Calculated properties

r²SCAN+rVV10 predicts that C10H5ClO3 (P-1, #2) has a m_h* at 8° from [10−1] of 17 m₀ and a m_h* at 26° from [1−10] of 34 m₀.

r²SCAN+rVV10 gives C6H9Cl3O3 (P21, #4) a hole effective mass along the b axis of 9.9 m₀ and a m_h at 11° to [100] of 39 m₀.

DFT (r2SCAN) gives Zn2NCl (Pna21, #33) an a-axis hole mass m_h,a of 0.82 m₀, a hole effective mass along the b axis of 3.0 m₀ and a hole mass parallel to the c-axis of 5.7 m₀.

r²SCAN+rVV10 gives K2PuI4Cl2 (C2/m) a hole effective mass along the b axis of 0.60 m₀, a m_h* (5° from c) of 1.1 m₀ and an effective mass of holes at 5° to the bc-plane normal of 6.8 m₀.